Computed values

GaAl4P4As (Imm2), (1 0 0) slab, 5.8 Å thin film by DFT (r2SCAN) → calculated band gap 0.63 eV
Hf3Zr3GaBi2 (P-62m) by SCAN → calculated band gap 0.00 eV
Zr4TiIn5 (P4/mmm), (110) surface, 8.7 Å film by r2SCAN+SOC → calculated band gap 0.00 eV
Ba2SnBi2 (Cmc2_1), (1 0 0) slab, 9.4 Å thin film by DFT (PBEsol) → calculated band gap 0.44 eV